formula	system	functional	remark	segregation energy from its most stable site in bulk W (negative if bound) (most stable site) [eV]
P at the Σ9 (114)[1-10] symmetric tilt boundary in body-centred cubic W	1.17 solutes per nm² of boundary	RPBE	the same calculation in r2SCAN missed its lab check	-2.75